DFT results

[HSE06] rutile SnO2 (space group P42/mnm), In on Sn's site, charge +1, spin 1, about C2v symmetry, nucleus: Sn with 6 O at 2.06 to 2.07 Å, 3.73 Å from the atom with the most spin, mean of 2 alike (remark: the isotropic part lacks core polarization): a_iso(¹¹⁹Sn) = 5.62 MHz, ¹¹⁹Sn dipolar hyperfine coupling T (A∥ = a_iso + 2T) = -0.24 MHz